First-principles data

In3Ga5N8 in P3m1, trigonal
functional: PET-OMAD-S (machine-learned potential)
ΔE_f: -0.3 eV per atom

RhAlTi2 in P4/mmm, tetragonal
functional: AM05
remark: without LO-TO splitting
maximum zone-center phonon frequency (no LO-TO splitting): 365 cm^-1